LDA gives monoclinic Zr$_3$Hf$_5$C$_2$N$_6$ [Pm] an electronic density of states near the Fermi level (within about 0.4 eV) of 0.269 states/eV per atom.

LDA gives L12 Ni$_3$Fe an electronic density of states near the Fermi level (within about 0.4 eV) of 0.903 states/eV per atom, a spin polarization near E$_F$ of -55.99 % and a largest local magnetic moment (spin contribution) of 2.822 Bohr magnetons. When it is measured, the ordered moment is 2.97 μB (Cu3Au type (L1_2), for Fe, 298 K, neutron diffraction and magnetization).

PBEsol gives Nb (remark: doubtful) an electronic density of states near the Fermi level (within about 0.4 eV) of 1.374 states/eV per atom.

PBE+rVV10L predicts that Ti substituting for Hf in Hf4Co7Ge6 [Im-3m] (12.5% Ti) has an electronic density of states near the Fermi level (within about 0.4 eV) of 0.483 states/eV per atom.

r2SCAN+D3(BJ) gives the neutral arsenic self-interstitial (As$_{\mathrm{i}}$) in lautite (CuAsS) [Pnma] (24-atom cell) an electronic density of states near the Fermi level (within about 0.4 eV) of 0.132 states/eV per atom.

r²SCAN gives a zirconium substitutional on titanium (ZrTi) (site 2 of 3) in orthorhombic Ti$_3$TaSi$_4$ [Pmmm] (1 in 12) an electronic density of states near the Fermi level (within about 0.4 eV) of 0.542 states/eV per atom.

PBE gives an iodine substitutional on selenium (ISe) (next to 1 Cu and 3 In) in rhombohedral InCuSe$_2$ [R3m] (12.5% I) an electronic density of states near the Fermi level (within about 0.4 eV) of 0.274 states/eV per atom.

LDA predicts that a neutral vacancy on the strontium sublattice (VSr) (11-fold site) in orthorhombic Sr$_2$LiGe$_3$ [Pnnm] (48-atom cell) has an electronic density of states near the Fermi level (within about 0.4 eV) of 0.264 states/eV per atom.